compound	symmetry	case	functional	remark	result
dissociative ionization of gaseous GeCl(NH₂)₂ into Ge(NH₂)₂ + Cl⁺ + 2 e⁻ by electron impact	-	-	CCSD(T)//ωB97X-D3(BJ)	not checked against measurements	Eth (thermochemical, 0 K) 14.86 eV
Pt-Al compound PtAl	P2₁3	isolated [110] nanowire with a diameter of 1.2 nm, made, 54 atoms per unit cell, composition Al₂₇Pt₂₇, T = 300 K, transport along the wire axis	PBEsol + non-self-consistent spin-orbit coupling on rescaled r2SCAN geometries	not checked against measurements	ballistic Landauer conductance at μ − EF = -0.2 eV 2.56 G₀; ballistic Landauer conductance at μ − EF = -0.1 eV 2.83 G₀; ballistic Landauer conductance at μ − EF = +0.1 eV 3.12 G₀; ballistic Landauer conductance at μ − EF = +0.2 eV 2.83 G₀